DFT results

[r2SCAN+U] cubic Cl1 Cu6 Gd1 O8 [Fm-3m] (remark: the magnetic order is undecided): largest atomic moment = 6.84 μB, magnetisation = 0.18 T, size of the spin polarisation at Fermi level = 100 %, lead of parallel spins over the best other order = -2 meV per magnetic atom
[r2SCAN] orthorhombic Co5 Fe2 Si1 [Pbam]: largest atomic moment = 2.97 μB, magnetisation = 1.75 T, size of the spin polarisation at Fermi level = 36 %, lead of parallel spins over the best other order = 114 meV per magnetic atom
[r2SCAN] tetragonal Ba1 Mn2 Sn2 [I4/mmm]: largest atomic moment = 4.15 μB, magnetisation = 0.00 T, size of the spin polarisation at Fermi level = 0.00 %, lead of parallel spins over the best other order = -95 meV per magnetic atom
[r2SCAN] monoclinic C6 Ta5 V1 [C2/m]: largest atomic moment = 1.09 μB, magnetisation = 0.00 T, size of the spin polarisation at Fermi level = 0.00 %, lead of parallel spins over the best other order = -21 meV per magnetic atom
[r2SCAN] cubic Ru1 Zr63 [Im-3m] (remark: the magnetic order is undecided): largest atomic moment = 0.36 μB, magnetisation = 0.01 T, size of the spin polarisation at Fermi level = 4 %
[r2SCAN] orthorhombic ordered Mn5Ge1.5Si1.5 [Amm2]: largest atomic moment = 3.35 μB, magnetisation = 1.60 T, size of the spin polarisation at Fermi level = 16 %, lead of parallel spins over the best other order = 27 meV per magnetic atom
[PBEsol] monoclinic Ba3 Cu1 F32 La8 [Cm] (remark: the magnetic order is undecided): largest atomic moment = 0.71 μB, magnetisation = 0.02 T, lead of parallel spins over the best other order = 0.0 meV per magnetic atom
[r2SCAN] orthorhombic Ir1 Mn2 [Cmcm]: largest atomic moment = 3.68 μB, magnetisation = 0.00 T, size of the spin polarisation at Fermi level = 0.00 %, lead of parallel spins over the best other order = -331 meV per magnetic atom
[r2SCAN+rVV10] CuI3 [P-1]: largest atomic moment = 0.24 μB, magnetisation = 0.00 T, lead of parallel spins over the best other order = -9 meV per magnetic atom
[r2SCAN] monoclinic Cu3 Li4 Ni3 O16 Te2 [Cm] (remark: the magnetic order is undecided): largest atomic moment = 0.88 μB, magnetisation = 0.13 T, size of the spin polarisation at Fermi level = 96 %, lead of parallel spins over the best other order = -2 meV per magnetic atom
[r2SCAN] triclinic Be8 Re1 S16 Zn7 [P1] (remark: the magnetic order is undecided): largest atomic moment = 0.41 μB, magnetisation = 0.02 T, lead of parallel spins over the best other order = -1 meV per magnetic atom
[r2SCAN] rhombohedral Al1 Ni3 O6 [R3] (remark: the magnetic order is undecided): largest atomic moment = 1.18 μB, magnetisation = 0.39 T, size of the spin polarisation at Fermi level = 100 %, lead of parallel spins over the best other order = 1 meV per magnetic atom